Simulation summary

We ran r²SCAN+rVV10 on a surface N atom (bonded to 5 Ta, and to Mg of the adsorbate; 0.5 Å below the adsorbate-free surface's top heavy atom) beside intact adsorbed MgCp2 on clean (100) facet of the cubic polymorph of TaN (distorted structure) (adsorbed at a surface density of 0.65 × 10¹⁴ per cm²) (remark: the thin slab distorts; the surface is metastable, as it has a lower form; partly dissociated, with a bond stretched by over 18%) and found that its d_min(N–Ta) is 2.24 Å, its length of the longest nitrogen–tantalum bond is 2.37 Å and its length of the N-Mg bond to the adsorbed species is 2.08 Å.
We ran r²SCAN+rVV10 on the band of the symmetric Si-O stretch of O bonded to two Si (mixed with the motion of the slab's own bonds; one mode per cell) at the reacting site after the step O-H* + SiPh(OMe)3 → O-SiPh(OMe)2* + MeOH on (101)-oriented alpha-cristobalite SiO2 with 4.9 Q3 Si-OH surface sites per nm² (1.6 nm² supercell) (remark: such values missed their lab check in r2SCAN+rVV10; the product may have lower forms; less sure, as it couples to atoms that were held) and found that its wave number (harmonic) is 752 cm-1 and its harmonic freq. (deuterated, H → D) is 726 cm-1.
We ran rev-vdW-DF2 on r²SCAN+rVV10 geometries on one S atom on free-standing monolayer h-BN with a six-atom pore (one ring) whose 6 edge atoms are each terminated by one H (remark: barely checked against measurements; a lower state that displaces an atom of the sheet isn't counted) and found that its binding energy at the most stable site (relative to the free atom, positive if bound) is 1.33 eV and its energy relative to an adatom on the pristine sheet, at its deepest site is -0.36 eV.
We ran optB88-vdW//rev-vdW-DF2 on atomic Cl adsorbed on Co/Si-terminated CoSi(100) precovered with 13.7 Si per nm² (1.17 nm² cell) (remark: the same calculation in rev-vdW-DF2 missed its lab check on clean surfaces) and found that its chemisorption or physisorption energy (negative if bound) is -3.73 eV and its adsorption energy relative to that on the clean surface (positive = destabilized) is -0.32 eV.
When interstitial Pt in α-quartz GeO2 in P3121 (in the lowest form on its migration path) is calculated with HSE06 hybrid DFT (remark: a rival form or path lies close; not checked against measurements), the V_rel (q = 0) is 23.9 Å^3.
When substitutional Si on the Sb site in cubic ordered AlSb0.75As0.25 in P-43m (ordered structure, atoms exchanged with the bulk elements) is calculated with rev-vdW-DF2 with HSE06 band edges (remark: not checked against measurements), the defect formation energy at mid-gap is 0.71 eV and the most stable charge state with the Fermi level at midgap is -1 e.
When the etch step (*Ge)SiBr3 + Br(g) → *Ge• + SiBr4(g) (Br• breaking the last Si-Ge back bond, from the Si side) on Ge(111) whose top-layer Ge atoms each carry one H (surface unit cell of 1.25 nm²) is calculated with r²SCAN+rVV10 (remark: this method missed its lab check on barriers; a barrierless path may exist; its electronic state is in doubt; semilocal DFT tends to lower or remove radicals' barriers; the gas has taken charge in one state, which semilocal DFT tends to put too low), the forward activation barrier starting from the adsorbed reactant is 0.16 eV.
When substitutional Cu on the Sc site in cubic ScAl in Pm-3m (chemical-potential range limited by precipitation of the pure elements or by vacancies forming spontaneously, without other compounds as competing phases) is calculated with r2SCAN meta-GGA (remark: not checked against measurements; may not be converged with the cell's size), the dissolution energy of Cu from bulk Cu (Sc-rich) is 0.86 eV and the dissolution energy of Cu from bulk Cu (Al-rich) is -0.12 eV.
When a Zn atom (bonded to 4 O; 3.93 Å from the defect) at an O vacancy (charge +2; the missing O was bonded to 2 In and 2 Zn; nearest metals Zn at 2.0 Å, In at 2.4 Å, Zn at 2.6 Å, In at 2.9 Å and Zn at 3.3 Å) in amorphous indium zinc oxide with an atomic In:Zn ratio of 1:5 is calculated with r2SCAN meta-GGA (remark: not checked against measurements; a learned potential made the glass; without the cell's charged background, about 0.2 eV higher per unit of positive charge; with the core hole its sign may differ), the initial-state Zn 1s core-level binding energy shift relative to the Zn average in the defect-free film is -0.09 eV and the change in the atom's initial-state Zn 1s binding energy on introducing the defect is 0.02 eV.
When a random distribution of Ar on the W sublattice of cubic W in Im-3m (3.0 defects per 100 lattice sites, static lattice, directionally averaged) is calculated with r²SCAN + Kubo-Greenwood on PBEsol geometries (remark: spin-orbit coupling, which is left out, would probably raise it), the residual electrical resistivity is 41.5 μΩ cm and the ρ_res/c (c = defect concentration) is 14 μΩ cm per % of sites.
We ran RPBE on rescaled rev-vdW-DF2 geometries on one hydrogen atom incorporated on the platinum sublattice of PtSi at 4.0 Å below the silicon-terminated (011) face (b shortest, a intermediate, c longest axis, H at the side of the vacancy, vacancy formation counted) (remark: the same calculation in rev-vdW-DF2 missed its lab check on pure metals) and found that its substitution energy E_sub, H on Pt site, μ_H = ½ μ(H2, gas), μ_Pt = μ(bulk Pt) is 2.31 eV.
We ran a mean-field microkinetic model on RPBE//rev-vdW-DF2 (worse than guessing on published processes) on thermal ALD of Ti5Si3 on Si/Ti-terminated Ti5Si3(0001) from Ti(CH3)2Cp2, then SiCl4, then H2 (doses: 10 Pa for 2 s then 100 Pa for 10 s then 100 Pa for 10 s, with 5 s purges) (remark: this model missed its lab check; the model has no sink for the precursor's carbon, so any that stays limits growth; some by-products' volatility is assumed; no growth of Ti5Si3; that may be false, as this functional puts deposition too far uphill; not yet steady) and found that its net growth per cycle of silicon at a deposition temperature of 100 °C is 0.0077 atoms/nm² and its net growth per cycle of titanium at a deposition temperature of 100 °C is 0.00 atoms/nm².